At the Quantum ESPRESSO (PBE) level, a 20-µm-thick wurtzite BP drift layer doped at 3×10¹⁵ cm⁻³ shows a reverse breakdown voltage of 633 V, a critical breakdown field of 0.872 MV/cm, a field giving 10⁴ impact ionizations per electron per centimeter of 1.13 MV/cm and an electron drift velocity at the onset of breakdown of 1.04 10⁷ cm/s.
According to VASP (PBE), GaN (4H polytype, thickness 10 µm, dopant density 1E+16 cm-3) has a reverse breakdown voltage of 1220 V, a tunneling current density at breakdown (log10) of 0.169 A/cm², a field giving 10⁴ impact ionizations per electron per centimeter of 2.71 MV/cm and an Eth,h of 2.98 eV.